Calculated properties

compound, space group, theory, total magnetic moment per atom [μB per atom]
NaSb(PO4)2, C2/m, r²SCAN+rVV10, 0.00
half-Heusler OsHfTe, -, rev-vdW-DF2, 0.00